Crystal & Space group & System & Functional & Remark & Result \\
\hline
InRuMg & Pmmm & - & r2SCAN & - & mean atomic volume 20 A^3/atom \\
Ti$_2$HfS$_6$ & P$\bar{3}$1m & -0.5% biaxial strain in the (0001) plane & B1WC & - & computed direct band gap 1.612 eV \\
SnMgCs$_2$Te$_4$ & I$\bar{4}$2m & - & PET-OMat-S (machine-learned potential) & without LO-TO splitting & highest-frequency Γ mode without LO–TO splitting 239 cm⁻¹ \\
Al$_3$CoSc$_3$Ge$_2$ & P$\bar{6}$2m & +0.5% biaxial strain in the (10-10) plane & SevenNet-l3i5 (machine-learned potential) & without LO-TO splitting & highest-frequency Γ mode without LO–TO splitting 377 cm⁻¹ \\